W at the Σ13 (510)[001] symmetric tilt grain boundary in bcc Mo (one solute atom per 0.76 nm²) was studied in GGA-PBEsol (remark: the same calculation in r2SCAN missed its lab check), where its segregation energy from a substitutional site in bulk Mo (negative if bound) (most stable site) equals 0.03 eV.
Within r2SCAN meta-GGA, Al at the coincidence interface of Mo(001) with TiN(001) (one solute atom per 0.79 nm², matched at 8:9 surface cells, rotated by 45°, TiN strained by -0.7% and -0.7%) (remark: not checked against measurements; an idealized interface, with no sites tried inside the TiN) is found to have a segregation energy from a substitutional site in bulk Mo (negative if bound) (most stable site) of -1.02 eV.
In at the Mo/α-Al2O3 coincidence phase boundary, (110) plane of Mo against the Al-terminated (0001) plane of α-Al2O3 (one solute atom per 0.77 nm², with Al2O3 strained 2.4% and -3.9% to fit a 11:4 surface-cell match at 7.1° rotation) was studied in RPBE (remark: not checked against measurements; an idealized interface, with no sites tried inside the Al2O3; the cell's two interfaces act on each other across the thin layer), where its segregation energy from a substitutional site in bulk Mo (negative if bound) (most stable site) equals -1.10 eV.